Computed values

According to LAK, SnCd5 (space group R32) (remark: doubtful: it includes the strain energy of another functional's geometry) has a formation energy from the elements of 0.18 eV per atom.
At the SevenNet-0 (machine-learned potential) level, AuAgIn (space group P63/mmc) shows a formation energy from the elements of -0.05 eV per atom.
According to LDA, FeLiC2O6 (space group R32) (remark: doubtful: it includes the strain energy of another functional's geometry) has a formation energy from the elements of -1.64 eV per atom.
At the PBE+D3(BJ) level, GaInSSe (space group P-6m2) shows a formation energy from the elements of -0.55 eV per atom.
At the PBEsol level, CdPbSiTe4 (space group R3m) shows a formation energy from the elements of -0.09 eV per atom.
According to PET-OMat-S (machine-learned potential), AlAgMo3Nb3 (space group Pmm2) has a formation energy from the elements of 0.05 eV per atom.
According to PBE+U, WMn2Sr3O9 (space group P63mc) has a formation energy from the elements of -2.65 eV per atom.
At the SevenNet-0 (machine-learned potential) level, NbWMo2 (space group Fm-3m) shows a formation energy from the elements of -0.17 eV per atom.